First-principles data

According to PBEsol + Boltzmann transport with a constant mean free path, C14 Laves phase BaMg2 (r2SCAN lattice parameters and atomic positions) (remark: not checked against measurements) has a transverse orbital magnetoresistance Δρ/ρ (averaged over three axes, with field times mean free path at 100 T nm) of 3.6 %, a transverse orbital magnetoresistance Δρ/ρ (averaged over three axes, with field times mean free path at 1000 T nm) of 83 %, a longitudinal orbital magnetoresistance Δρ/ρ (averaged over three axes, with field times mean free path at 100 T nm) of 1.5 % and a longitudinal orbital magnetoresistance Δρ/ρ (averaged over three axes, with field times mean free path at 1000 T nm) of 20 %.
At the r²SCAN level, an O vacancy with added 2 F near the interface of amorphous HfO2 on amorphous InGaZn4O7 (1.8 Å into the amorphous HfO2 from interface 1) (remark: one site in one model; the defect moves or rebonds away from this site; a lower structure may be missing; not checked against measurements) shows a passivation reaction energy (negative if exothermic) exchanging atoms with F2 molecules (Fermi level at mid-gap of amorphous InGaZn4O7) of -4.96 eV and a passivation reaction energy (negative if exothermic) from 2 HF, releasing H2 (Fermi level at mid-gap of amorphous InGaZn4O7) of 0.67 eV.
At the HSE06 on r2SCAN geometries (VASP) level, In on Ga's site at the antiphase boundary on (110) in GaSb in F-43m (charge 0) (remark: not checked against measurements) shows a segregation energy (on the site nearest the fault plane, negative if bound) of 0.069 eV and a segregation energy (on the lowest site near the fault, negative if bound) of -0.004 eV.
According to r²SCAN, an O atom (bonded to 1 Ga and 3 Zn; 3.82 Å from the defect) at interstitial H (charge -1; as a hydroxyl; nearest metals Ga at 2.3 Å, Zn at 2.5 Å, Zn at 2.8 Å, Zn at 2.9 Å and Zn at 3.0 Å) in amorphous Ga-Zn oxide (Ga:Zn = 1:1) (remark: such values missed their lab check; a learned potential made the glass; metals trap two of the electrons, and in HSE06 such forms are almost never as stable as charge +1; includes a lasting rearrangement of the glass; the sign means little, as η is near 1) has a quadrupole coupling C_Q of ¹⁷O of -3.11 MHz and a field-gradient asymmetry η of 0.96.
According to r2SCAN+rVV10, (Mg, W)-codoped w-GaN with Mg on 25% and W on 8.33% of cation sites (unstressed, disorder represented by a single Ga32Mg12W4N48 quasirandom cell) (remark: not checked against measurements) has a lattice constant a of 3.251 Å and a lattice constant c of 5.213 Å.
According to r2SCAN+rVV10, zinc blende Al0.75Sc0.25N with B on 12.5% of the cation sites (stress-free, one quasi-random Al30Sc12B6N48 cell) (remark: not checked against measurements) has a lattice constant a of 4.427 Å.
At the scalar-relativistic Hartree-Fock level, a single gas-phase pair of neutral S and V atoms (lowest electronic state found, relative to the separated-atom limit) (remark: not checked against measurements) shows an interaction energy (1.8 Å apart) of 0.301 eV.
According to r2SCAN+rVV10, the reaction N-H* + SiMe(NMe2)3 → N-SiMe(NMe2)2* + HNMe2 (SiMe(NMe2)3 = tris(dimethylamino)(methyl)silane) on amorphous Si3N4 with 4.3 NH2 and 4.3 NH per nm² (1.16 nm² cell) (remark: one patch of a glass that a learned potential made; the slab has a lower form) has a H-N distance at the transition state (a bond that the reaction forms) of 1.05 Å, a Si-N distance at the transition state (a bond that the reaction forms) of 2.56 Å, a N-H distance at the transition state (a bond that the reaction breaks) of 1.76 Å, a Si-N distance at the transition state (a bond that the reaction breaks) of 1.89 Å, a lower bound on the transition state's imaginary frequency of 108 cm-1 and a zero-point correction to the transition-state energy (relative to the separated reactants) of 0.09 eV.
At the RPBE level, chlorine at the coincidence-lattice interface of iridium (111) with the tantalum-terminated (0001) face of WC-type TaN (interfacial solute density of one atom per 1.02 nm², 16:13 surface cells in coincidence at 13.9°, TaN side strained by 2.7% and 2.7%) (remark: not checked against measurements; an idealized interface, with no sites tried inside the TaN) shows a segregation energy from a substitutional site in bulk Ir (negative if bound) (most stable site) of -1.17 eV.
At the ωB97M-V//ωB97X-D3(BJ) level, the gas-phase dissociation TMDSO⁺ → (CH3)2SiHOSi(CH3)2 + H⁺ (parent molecule: 1,1,3,3-tetramethyldisiloxane) (remark: not checked against measurements) shows a dissociation energy at 0 K of 8.13 eV.
According to transition-state theory on rev-vdW-DF2//r2SCAN+rVV10, MoO2Cl2 adsorbed on wurtzite-type CoO(0001) surface with a bridging OH coverage of 5.7 nm⁻² (model of the native oxide of Co) (A = 1.40 nm² per cell) (remark: not checked against measurements; includes a rearrangement of the surface; this method nearly closes the oxide's gap) has a Arrhenius activation energy of molecular desorption (250 °C) of 2.53 eV, a log10 of the rate constant of molecular desorption in s⁻¹ (150 °C) of -12.5, a log10 of the rate constant of molecular desorption in s⁻¹ (250 °C) of -6.7, a log10 of the rate constant of molecular desorption in s⁻¹ (350 °C) of -2.8 and a log10 of the rate constant of molecular desorption in s⁻¹ (450 °C) of 0.0.
At the scalar-relativistic MP2 level, a single gas-phase pair of neutral Na and Xe atoms (lowest-energy electronic solution found, classical scattering integral over the repulsive part of the pair potential, energy as E_CM) (remark: not checked against measurements; the basis may hold a barely bound electron too tightly) shows a momentum-transfer cross section (at 3000 eV) of 0.526 Å².
At the HSE06 level, substitutional N at the O site in a-InGaZnO with In:Ga:Zn = 2:3:1 (fourfold-coordinated O site, originally 1.91 Å from Ga, 1.95 and 1.98 Å from two Zn, 2.20 Å from In) (remark: a learned potential made the glass; not checked against measurements, and a related check on crystals missed; the RPA puts such levels lower in energy; one site in one model; includes a lasting rearrangement of the glass) shows a transition level below conduction band (+1/-1) of 1.09 eV.
According to ωB97M-V//ωB97X-D3(BJ), gaseous SnMe3(SMe) (name: (methanethiolato)trimethyltin) (remark: the ion is at best metastable) has a Sn 5p share of the extra electron's orbital in the relaxed anion of 34 %, a S 3p share of the extra electron's orbital in the relaxed anion of 22 %, a Sn 5s share of the extra electron's orbital in the relaxed anion of 19 %, a C 2p share of the extra electron's orbital in the relaxed anion of 12 %, a H 1s share of the extra electron's orbital in the relaxed anion of 4 % and a C 2s share of the extra electron's orbital in the relaxed anion of 4 %.
At the LAK on r2SCAN geometries level, an O atom (bonded to 2 In, 1 Ga and 1 Zn; to 2 In and 1 Zn without the defect; 3.97 Å from the defect) at interstitial H (charge -1; as H on metal; nearest metals Zn at 1.6 Å, In at 2.0 Å, Zn at 2.5 Å, Zn at 2.5 Å and Ga at 3.0 Å) in glassy InGaZnO4 (remark: such values missed their lab check; a learned potential made the glass; usually not the lowest form at this charge; the sign means little, as η is near 1) shows a quadrupole coupling C_Q of ¹⁷O of -1.75 MHz.
At the rev-vdW-DF2 level, the splitting of surface-bound cyclo[C(CC)CCHCHCHCH] into the adsorbed fragments cyclo[CCCHCHCHCH] and C2 on molybdenum (111) shows a C-C distance in the transition state (breaking bond) of 2.02 Å, a magnitude of the transition state's imaginary frequency (rigid slab) of 298 cm-1, a net Bader charge on the adsorbate in the transition state of -2.47 e and a zero-point correction to the forward barrier of -0.07 eV.
According to r2SCAN-D4/SMD//B3LYP-D4 with no outer waters, the aqueous conversion of [Hf(H3SiO4)(OH)3(H2O)2] (distorted octahedral, singlet, ligand bound by 1 O, protonated at O ×3) to [Hf(H3SiO4)(OH)3(H2O)] (trigonal bipyramidal, singlet, ligand bound by 1 O, protonated at O ×3) (balanced by liquid water; ligand, in any protonation state: silicate) (remark: not checked against measurements) has a standard Gibbs energy change at 25 °C of 11.8 kJ/mol.
According to ωB97M-V//ωB97X-D3(BJ), the gas-phase dissociative ionization e⁻ + SiMe2(OSiMe3)2 → (CH3)2SiOSi(CH3)2OSi(CH3)3⁺ + CH3 + 2 e⁻ (parent molecule: octamethyltrisiloxane) (remark: not checked against measurements) has a thermochemical threshold energy at 0 K of 9.52 eV.
According to detailed balance with unit sticking on rev-vdW-DF2, SiI3N(C(CH3)(NCH3))(CH3) adsorbed on Co/Si-terminated CoSi(100) (remark: this method missed its lab check on binding energies; a lower, chelated state may have been missed; some starts fell apart, so it may be short-lived) has a log10 of the desorption rate constant in s⁻¹ (200 °C) of 0.6, a log10 of the desorption rate constant in s⁻¹ (300 °C) of 4.2 and a log10 of the desorption rate constant in s⁻¹ (400 °C) of 6.7.
According to PBEsol on HSE06 geometries, the mean line of the regular O atoms inside the amorphous GeO2 in a stack of GeO2/Ge(110) (remark: one small model of the interface) has a standard deviation over atoms of the initial-state O 1s shift of 0.12 eV.
According to r2SCAN-D4//ωB97X-D3(BJ), the gas-phase dissociative ionization e⁻ + PdOBr → PdO⁺ + Br + 2 e⁻ (remark: not checked against measurements) has a thermochemical threshold energy at 0 K of 11.80 eV.
At the rev-vdW-DF2 level, substitutional defect (NH)_S in an unsupported 2H-MoS2 monolayer shows a most stable charge with Fermi level in mid gap of 0.00 e.
At the LC-ωPBE-D3(BJ)/SMD//B3LYP-D4 level, HCl attack on an AlF2(H2O)-OAl(OH)2(H2O) cluster representing Al2O3 with Al–O bond rupture in aqueous medium (3 additional explicit water molecules, 1 M preassociated etchant, incoming ligand binds to the metal first) (remark: this method missed its lab check; the change with temperature is unreliable; the metal has fewer neighbors than in many solids, so may react far more easily than its film; the metal may hold too few waters; ωB97M-V's barriers on metals are below measured ones; forms with a further bridge, which can be much lower, were left out) shows a log10 of the Eyring rate per bond in s⁻¹ (80 °C, 1 mol/L of preassociated etchant) of 6.1.
At the a collision-limit estimate on ωB97M-V//PBE0-D3(BJ) level, the gas-phase reaction TeMeI → TeMe + I (remark: not checked against measurements; spin-orbit coupling is treated only roughly) shows a log10 of an upper bound on the high-pressure rate constant in s⁻¹ (200 °C) of -1.1, a log10 of an upper bound on the high-pressure rate constant in s⁻¹ (300 °C) of 1.8 and a log10 of an upper bound on the high-pressure rate constant in s⁻¹ (400 °C) of 3.8.
At the r2SCAN+rVV10 level, the reaction C5H7O2* + H2O → Hacac + OH* at a full inhibitor layer of acetylacetone (enol) (bound by Hacac → C5H7O2* + ½ H2; 2.7 per nm²) on clean copper (111) surface (A = 1.48 nm² per cell) (remark: this method missed its lab check on layers' densities and losses) shows a reaction energy (from the separated reactants to the separated products) of 0.63 eV.
At the optB88-vdW//rev-vdW-DF2 level, AlH3Cl(a) → AlH2Cl(a) + H(a) on the Al-terminated (110) face of Al3Ta (remark: this method puts whole depositions too far uphill) shows a reaction energy (each species adsorbed separately) of 0.09 eV.
At the RPBE-D3//r2SCAN+rVV10 level, RuCp2 adsorbed on bare Si(100), with buckled dimers (p(2×2)) (coverage 0.85 × 10¹⁴ cm⁻², molecular state) (remark: the same calculation in r2SCAN+rVV10 missed its lab check; partly dissociated, with a bond stretched by over 18%) shows an adsorption energy (negative if bound) of -1.83 eV.
At the r2SCAN+rVV10//rev-vdW-DF2 level, the reaction SiHCl* → SiCl* + H* on Co/Si-terminated CoSi2(110) (remark: not checked against measurements) shows a reaction energy (each species adsorbed separately) of -0.69 eV.
At the HSE06 level, amorphous In2O3 containing one interstitial O2 molecule (cavity-adjacent site, triplet η¹-O2 on In when q = 0, r(In–O) = 2.50 Å, terminal O not metal-coordinated) (remark: a learned potential made the glass; not checked against measurements, and a related check on crystals missed; one site in one model) shows a transition level below conduction band (0/-1) of 1.06 eV.
According to transition-state theory on HSE06-D3(BJ)//r2SCAN+rVV10 with a CCSD(T) cluster correction, the reaction CH3* + H* → CH4(g) (recombinative desorption) at two bonded surface atoms (Ge-CH3 and Ge-H) on otherwise H-covered Ge(110) (1.36 nm² cell) (remark: r2SCAN+rVV10 missed its lab check on barriers; a higher saddle may lie on the way; the surface rearranged as it relaxed) has a log10 of the rate constant of crossing the barrier in s⁻¹ (300 °C) of -10.9, a log10 of the rate constant of crossing the barrier in s⁻¹ (400 °C) of -7.3 and a log10 of the rate constant of crossing the barrier in s⁻¹ (500 °C) of -4.6.
At the r2SCAN+rVV10 on rev-vdW-DF2 geometries level, an ordered monolayer of the thiol C18H38S (R-SH → RS* + H*, R = octadecyl, H* on a surface anion) on bare monoclinic WO3(001) (remark: not checked against measurements; a small difference, which magnifies errors; at one density or more, protons moved, so the layer isn't quite the equation's product) shows a reaction energy per added molecule (on going from 1.84 to 3.69 per nm², negative if favourable) of -2.5 eV.
According to ωB97M-V//PBE0-D3(BJ), the gas-phase reaction InH2(NMe2) → InH(NMe2) + H (remark: not checked against measurements) has a bond dissociation enthalpy at 298 K of 306.9 kJ/mol, a Gibbs energy of reaction at 298 K and 1 bar of 270 kJ/mol, a Gibbs energy of reaction at 500 K and 1 bar of 245 kJ/mol and a Gibbs energy of reaction at 700 K and 1 bar of 219 kJ/mol.